Simulation summary

Within ωB97X-D3(BJ), the gas-phase addition WOCl4 + HI → W(OH)Cl4I is found to have a Hirshfeld charge on the W in the first reactant of 0.69 e, a H-I distance (reacting bond in the second reactant) of 1.61 Å and a H-I Mayer bond order (reacting bond in the second reactant) of 0.99.